Simulation summary

fcc Rh Σ5 (210)[001] symmetric tilt grain boundary with Sc segregant, segregant areal density 1.24 nm^-2
functional: RPBE
remark: the same calculation in r2SCAN missed its lab check
strongest-binding-site segregation energy, relative to the most stable site in bulk Rh (negative if bound): -0.56 eV